First-principles data

compound; symmetry; system; method; γ_surf [J m-2]
Fe₅Co₂(213̄7); R3̄m, no. 166; -; r2SCAN meta-GGA; 2.86
Mg₃ZnTe₄(110); P4̄3m, no. 215; -; r2SCAN+rVV10; 0.45
AgCuAl₂Te₄(101); I4̄, no. 82; alternative termination; r2SCAN meta-GGA; 0.38
La₂Te(112); I4/mmm, no. 139; -; DFT (PBEsol); 0.78